| Formula | Case | Functional | Remark | Result |
|---|---|---|---|---|
| cleavage of the Ga–As bond by H<sub>3</sub>PO<sub>4</sub> in water for the Ga(OH)<sub>2</sub>(H<sub>2</sub>O)-AsH<sub>2</sub> cluster model of GaAs | no further explicit waters, etchant at 1 mol/L, a path on which the metal first binds the new group | PBE0-D3(BJ)/SMD//B3LYP-D4 | this method missed its lab check; includes the metal's uptake of water; the metal may hold too few waters | relative Gibbs energy of the pre-reactive complex (25 °C, separated reactants as zero) -41.8 kJ/mol; ΔG of TS1 for Ga-O bond formation at 25 °C with respect to the separate reactants -3.9 kJ/mol; Gibbs free energy of the first intermediate (bond intact, new non-water ligand on the metal) relative to the separated reactants at 25 °C -58.2 kJ/mol; Gibbs free energy of TS2 (3 H transfers) relative to the separated reactants at 25 °C 4.9 kJ/mol; ΔG(IM2) relative to isolated reactants (bond unbroken, new metal-bound group other than H₂O, T = 25 °C) -30.0 kJ/mol; Gibbs free energy change from the separated reactants to the product complex at 25 °C -18.4 kJ/mol |
| isolated neutral Ge–Hg atom pair | lowest electronic state identified | scalar-relativistic r²SCAN | - | highest occupied molecular orbital energy at a separation of 2.4 Å -4.63 eV |
| free-standing (101) slab of polar orthorhombic (Pca21) HfO<sub>2</sub> with 8 cation layers | biaxially strained by -1.5%, positive and negative faces capped with OH⁻ and H⁺ respectively, 1 of each per 35 Å² cell, polar axis [001] | r²SCAN+rVV10 | not checked against measurements | vertical distance from cation layer 7 to cation layer 8, counted from the surface with positive bound charge 1.653 angstrom |
| gaseous As(O)H2 | name: dihydridooxoarsenic | ωB97M-V//ωB97X-D3(BJ) | - | O 2p character of the excess-electron orbital in the relaxed anion 63 %; As 4p character of the excess-electron orbital in the relaxed anion 16 %; H 1s character of the excess-electron orbital in the relaxed anion 10 %; As 4s character of the excess-electron orbital in the relaxed anion 7 %; √⟨r²⟩ of the excess-electron orbital at the anion's equilibrium structure 1.7 angstrom |